orthorhombic Y2SbSe (space group #59) / r2SCAN+rVV10 / number of electrons in occupied 4d states per Y atom: 2.1 / number of electrons in occupied 5s states per Sb atom: 1.5 / DOS-weighted average of E − EF over occupied Sb 5s states: -10.01 eV / number of electrons in occupied 5p states per Sb atom: 3.9 / DOS-weighted average of E − EF over occupied Sb 5p states: -3.06 eV / number of electrons in occupied 4p states per Se atom: 4.6
triclinic C6H14N4O6Zn (space group #2) / r2SCAN+rVV10 / number of electrons in occupied 3d states per Zn atom: 10 / normalized first moment of the occupied Zn 3d projected density of states about the VBM: -4.03 eV / number of electrons in occupied 2p states per C atom: 2.2 / normalized first moment of the occupied C 2p projected density of states about the VBM: -4.78 eV / number of electrons in occupied 2p states per O atom: 4.8 / normalized first moment of the occupied O 2p projected density of states about the VBM: -2.89 eV
In6SnI8 (space group R-3) / r2SCAN+rVV10 / number of electrons in occupied 5p states per I atom: 5.2 / normalized first moment of the occupied I 5p projected density of states about the VBM: -2.25 eV
cubic WFeGe (space group #216) / r2SCAN meta-GGA / number of electrons in occupied 4p states per Ge atom: 3.1 / normalized first moment of the occupied Ge 4p projected density of states about the VBM: -3.58 eV
monoclinic Tl2Ba3I8 (space group #12) / r2SCAN+rVV10 / number of electrons in occupied 6s states per Tl atom: 2.0 / normalized first moment of the occupied Tl 6s projected density of states about the VBM: -3.77 eV / number of electrons in occupied 6p states per Tl atom: 0.9 / number of electrons in occupied 5p states per Ba atom: 6.0 / normalized first moment of the occupied Ba 5p projected density of states about the VBM: -12.33 eV / number of electrons in occupied 5p states per I atom: 5.6
tetragonal YScOSe2 (space group #129) / r2SCAN meta-GGA / number of electrons in occupied 4p states per Se atom: 4.8 / normalized first moment of the occupied Se 4p projected density of states about the VBM: -2.27 eV
orthorhombic Mn2Pd6Cu (space group #69) / r2SCAN meta-GGA / number of electrons in occupied 3d states per Mn atom: 5.4 / DOS-weighted average of E − EF over occupied Mn 3d states: -3.03 eV / number of electrons in occupied 4d states per Pd atom: 9.4 / DOS-weighted average of E − EF over occupied Pd 4d states: -2.65 eV / number of electrons in occupied 3d states per Cu atom: 9.8 / DOS-weighted average of E − EF over occupied Cu 3d states: -2.33 eV
monoclinic Cs2PaPu2Se6 (space group #12) / r2SCAN+rVV10 / number of electrons in occupied 5p states per Cs atom: 6.0 / normalized first moment of the occupied Cs 5p projected density of states about the VBM: -9.57 eV / number of electrons in occupied 6d states per Pa atom: 2.4 / number of electrons in occupied 5f states per Pa atom: 1.8 / normalized first moment of the occupied Pa 5f projected density of states about the VBM: -1.03 eV / number of electrons in occupied 6d states per Pu atom: 2.0